Simulation summary

compound, case, theory, remark, log10 of the Ru(0001)/SiO2 uptake rate ratio at 150 °C, log10 of the Ru(0001)/SiO2 uptake rate ratio at 250 °C, log10 of the Ru(0001)/SiO2 uptake rate ratio at 350 °C
clean Ru(0001) vs. amorphous SiO2 with 4.1 OH/nm², "initial uptake of triethylaluminium with no inhibitor, gas-phase precursor at a pressure of 10 Pa", transition-state theory on rev-vdW-DF2//r²SCAN+rVV10 (no better than guessing on published processes), "this method missed its lab check on sticking probabilities; first steps on ideal surfaces, not a film's selectivity; one patch of a glass that a learned potential made; the slab has a lower form; this approach missed its lab check on selectivity; uptake on Ru(0001) may be too high", 0.0, 0.0, 0.1